PBE+D3(BJ) gives W₂Se₃Te in P3m1 (P3m1-ordered, unlike-pair fraction 20%) a ΔE relative to the P3̄m1 ordered structure (20% unlike pairs) of -1.071 meV/atom.
PBEsol gives FeCoB₂ in I4̄m2 a formation energy from the elements of -0.45 eV per atom.
PBEsol gives SnSi3O8 in Cmmm (Cmm2 order) a cell volume per atom of 8.9 Å³ per atom.
PBEsol predicts that InGa₂PSb₂ in Imm2 (ε_[100] = +1.6%, uniaxial) has a lattice constant a of 4.313 angstrom, a b of 4.279 angstrom, a c-axis lattice parameter of 17.96 angstrom, a ρ of 5.297 g/cc, an average nearest-neighbor distance of 2.569 angstrom and a shortest bond length from In to its first coordination sphere of 2.576 angstrom.
PBE predicts that Heusler Rh2CuSn in Fm-3m has a second-order elastic constant C44 of 98.19 GPa, an unscreened plasma energy averaged over polarisation directions of 4.850 eV, a direction-averaged ρλ of 13.76 10⁻¹⁶ Ω m², a Poisson's ratio (Hill) of 0.339, a longitudinal wave speed c_L in a polycrystal of 4.972 km s⁻¹ and an aggregate shear-wave velocity V_S of 2.454 km s⁻¹.
PBE+D3(BJ) predicts that HfSnSe4 in P2/m (at 4 GPa) has a lattice constant a of 5.720 angstrom, a b of 3.694 angstrom, a c-axis lattice parameter of 6.544 angstrom, a ρ of 7.365 g/cc, an average nearest-neighbor distance of 2.658 angstrom and an average of the 6 shortest interatomic distances from the Sn site of 2.704 angstrom.
PBEsol predicts that a sheet of WMoS₂Se₂ (strained +1.5% along both in-plane axes) has an electron affinity (EA) of 4.11 eV.
PBE gives W₂CO in Cc (P = 2 GPa) a calculated bandgap of 0.00 eV.